DFT results

| crystal | symmetry | theory | photon energy hν at the 10 per micron onset of direct absorption [eV] |
|---|---|---|---|
| monoclinic NbAuS3 | P21/m | r2SCAN+rVV10 shifted to the HSE06 gap | 1.26 |